compound	symmetry	functional	result
C₁₇H₁₀ClN₃O₂	P1̄, no. 2	r2SCAN+rVV10	average Bader volume of C 9.7 Å3; average Bader volume of H 5.8 Å3; average Bader volume of O 15.8 Å3; average Bader volume of N 13.0 Å3; average Bader volume of Cl 29.4 Å3
Hf1 N1 Zr2	R3̄m, no. 166	r²SCAN	shear modulus 74.7 GPa; elastic modulus (E) 191 GPa; Poisson ratio (ν) 0.28; theoretical density 8.72 g/cm3; bulk modulus under hydrostatic loading 142 GPa; elastic anisotropy index Aᵁ 2.2